Simulation summary

crystal; case; theory; remark; shortest interfacial Si–Co bond, adsorbate Si to surface Co [Å]; shortest interfacial H–Co bond, adsorbate H to surface Co [Å]; shortest interfacial Cl–Co bond, adsorbate Cl to surface Co [Å]; longest Si–H bond in the adsorbed species [Å]; adsorbate Si–Cl bond length [Å]
SiH3Cl adsorption on CoSi(100) terminated by both Co and Si, bearing 1.9 preadsorbed ethylcyclopentadienyl ligands per nm²; lateral cell area: 1.56 nm²; rev-vdW-DF2; it may split as it lands; 2.22; 1.54; 2.36; 1.85; 2.30